{"formula": "scheelite CaWO4", "xc": "GGA-PBEsol", "median energy of optical excitations [eV]": 8.036}
{"formula": "Pb3 S4 Sn1", "sg": "C2/c, monoclinic", "case": "-1.5% uniaxial strain along [001], other dimensions held", "xc": "r²SCAN", "E(ε) − E(0) [meV atom⁻¹]": 2.002, "uniaxial stress (+ tensile, − compressive) [GPa]": -1.566}